Computed values

Calculations on Ni6InAs in P4/mmm with PBEsol yield an electronic density of states near the Fermi level (within about 0.4 eV) of 0.700 states/eV per atom. With LDA, we obtain for substitutional boron on the germanium site (BGe) in Si$_{4}$GeC$_{3}$ in P$\bar{4}$3m (site fraction 1/4) (remark: doubtful) an electronic density of states near the Fermi level (within about 0.4 eV) of 0.172 states/eV per atom. With PBEsol, we obtain for a neutral niobium vacancy (VNb) in Ti-Nb compound TiNb in Cmmm (cell size N$_{atoms}$ = 32) an electronic density of states near the Fermi level (within about 0.4 eV) of 1.633 states/eV per atom. Calculations on substitutional bromine on the selenium site (BrSe) (next to 3 Pt) in HfPtSe$_{4}$ (hafnium platinum selenide) in P$\bar{3}$m1 (site fraction 1/16) with r2SCAN+rVV10 (remark: doubtful) yield an electronic density of states near the Fermi level (within about 0.4 eV) of 0.206 states/eV per atom.